Computed values

Formula  Symmetry  Case  Theory  Computed band gap [eV]  experiment
BaCa$_2$Te$_3$  Cmcm  -  DFT-PBE  1.36  -
AuCd$_2$ScTe$_4$  P-3m1  -  DFT-r2SCAN  1.00  -
Cl$_5$MnRb$_2$  P4/mmm  -  r2SCAN+U  1.19  -
CsS$_3$Ta  P6$_3$mc  start: r²SCAN  GW (G0W0 from r2SCAN)  1.50  -
PdSCl  C2/m  -  DFT-HSE06  1.63  -
Bi$_2$Cs$_2$Pd  Cmcm  -  DFT-HSE06  0.93  -
FeGaLi$_2$O$_4$  I-42m  -  DFT-HSE06  4.25  -
BOsZr  Pnma  without spin polarization  DFT-r2SCAN  0.00  -
KAc(SO4)2  P-42m  -  DFT-HSE06  7.13  -
trifluorosilane  Cmc2$_1$  -  r2SCAN+rVV10  8.99  -
BiKTe$_4$Zn$_2$  P-3m1  -  DFT-HSE06  1.85  -
BaHfWO6  P312  -  G0W0 with spin-orbit coupling  5.33  -
CaNiO$_6$Se$_2$  C2/c  -  r2SCAN+U  3.81  -
BC$_3$N$_3$Sr$_2$  P1  -  DD-r2SCANH with spin-orbit coupling  1.90  -
Lu$_2$O$_5$Pb$_2$  P2$_1$/m  -  DFT-HSE06  2.33  -
NbS2Cl2  C2/m  -  DFT-HSE06  2.49  band gap 1.89 eV (single crystal, 298 K, indirect, optical absorption)